First-principles data

perovskite potassium magnesium fluoride, H_i, in the growth that favours it most by r2SCAN with HSE06 band edges → defect formation energy of the +1 charge state for EF at the valence band edge -2.44 eV, defect formation energy of the 0 charge state for EF at the valence band edge 4.01 eV, defect formation energy of the -1 charge state for EF at the valence band edge 10.61 eV
YSi3N5 in P212121, Mg on Y's site by HSE06 (remark: further charges may be stable) → (1-/0) level relative to the valence band maximum 1.01 eV, (1-/0) level's depth below the conduction band minimum 4.14 eV
monoclinic Ca2SiF8 (001) surface in C2/m, outermost layer Ca, subsurface 3 F by r2SCAN → energy of filled surface states above the top of the valence band 0.62 eV, tensile surface stress τ averaged over in-plane directions 0.0 N/m
Ag2CdSiS4 in Pmn21, neutral Ag vacancy, Ag-rich by r2SCAN → E_f 0.82 eV
sulvanite-type NbCu3Te4, H_i by r2SCAN+rVV10 with HSE06 band edges → unpaired electron count at charge +1 0.00, unpaired electron count at charge 0 1, unpaired electron count at charge -1 0.00
LaxY1−xNbO4 (x = 0.65) in C2/c, statistically disordered mixed crystal by HSE06 → calculated Eg 5.31 eV
CuGa(Te1−xSex)2 (x = 0.104) in I-42d, statistically disordered mixed crystal by r2SCAN+rVV10 → E_f -0.34 eV atom⁻¹
α-quartz silica, Mg_Si–F_i complex by r2SCAN (remark: Mg_Si–F_i(+2) can rearrange into a lower defect; the host may rearrange around Mg_Si–F_i(+2); Mg_Si–F_i can rearrange into a lower defect; the host may rearrange around Mg_Si(+1); a lower state of Mg_Si(+1) may be missing; F_i(+1) can rearrange into a lower defect; F_i can rearrange into a lower defect) → association energy (positive means attraction) for Mg_Si¹⁺ + F_i¹⁺ -> (Mg_Si-F_i)²⁺ 1.04 eV
monoclinic lanthanum oxysulfate (La2O2(SO4)) in C2/c, (20-1) face, outermost layer 2 O, subsurface O, from the bulk band edges by r2SCAN → E_vac − E_CBM 1.27 eV
Li7NbO6 in R3, Mg on Li's site, site 3a at 0 0 0 by r2SCAN with HSE06 band edges (remark: further charges may be stable; The perfect crystal gains by a distortion that a defect or a carrier set off in another calculation, so it is probably unstable at 0 K, and these numbers are for the undistorted form) → 300 K emission peak width (FWHM) for capture of a VBM hole by the 0 charge state 0.73 eV
berthierite (FeSb2S4), (103) face, outermost layer S, subsurface Fe2SbS by r2SCAN → energy of filled surface states above the top of the valence band 0.22 eV, E_CBM − ESS (lowest unoccupied surface state) 0.25 eV, tensile surface stress τ averaged over in-plane directions 0.1 N/m
rhombohedral Co3Ge2 (01-12) surface in R-3m, outermost layer Co, subsurface Ge by r2SCAN → tensile surface stress τ averaged over in-plane directions 1.4 N/m